Task: estimate the r2SCAN result for B1 lead selenide.
Answer: density 8.064 g/cc, nearest-neighbor distance averaged over all atoms 3.089 Å, unit cell dimension a 6.177 Å and average Pb-site bond length (4 nearest neighbors) 3.089 Å
In the lab, PbSe (Fm-3m) shows a density of 8.1 g/cm³ (clausthalite, cubic, single crystal) and a = 6.124 Å (halite, 298 K).

Q: What does PET-OMAD-S (machine-learned potential) give for Nb₅VIn₂ in I4/mmm?
A: The atomic volume is 17.9 Å^3/atom.

Task: estimate the PET-OMat-S (machine-learned potential) result for In₇NAs₆ in R3m.
Answer: atomic volume 27.6 Å^3/atom

Task: estimate the v2-sregTM result for AgGaO2 in I-42d (+2.4% uniaxial strain along [110]).
Answer: computed band gap 0.19 eV
Experimentally, unstrained AgGaO2 (α, delafossite, R-3m) has a band gap of 2.38 eV.

Q: What does r2SCAN give for MoO2Cl2 in Cc?
A: The computed band gap is 2.34 eV.

Q: What does vdW-DF-cx give for TiIrMgAl in F4̄3m?
A: The computed band gap is 0.91 eV.

Task: estimate the r2SCAN result for Co₄AgRuAl₄ in P2/m (remark: doubtful).
Answer: maximum zone-centre vibrational frequency of the computational cell 394.7 1/cm

Task: estimate the SOGGA11 result for tantalum arsenide in I4₁md (+0.5% uniaxial strain parallel to [001]).
Answer: energy difference ΔE with respect to the unstrained lattice 0.216 meV per atom and tension-positive uniaxial stress 0.932 GPa

Task: estimate the r2SCAN result for Ba₂CaZnC₄O₁₂ in Pm (remark: doubtful).
Answer: hole eff. mass (directional harmonic avg.) 2.515 m_0

Task: estimate the PBEsol result for Mg4LaY in F-43m (-1.5% biaxial strain in the (110) plane).
Answer: lowest zone-center optical phonon frequency (negative if imaginary) 68.95 1/cm

Q: What does r2SCAN give for ZrPtGa in P63/mmc (remark: without LO-TO splitting)?
A: The highest optical phonon frequency at Γ is 252 1/cm.

Task: estimate the rVV10 result for SnFBr in C2/m (under 2 GPa pressure).
Answer: lowest zone-center optical phonon frequency (negative if imaginary) 15.19 1/cm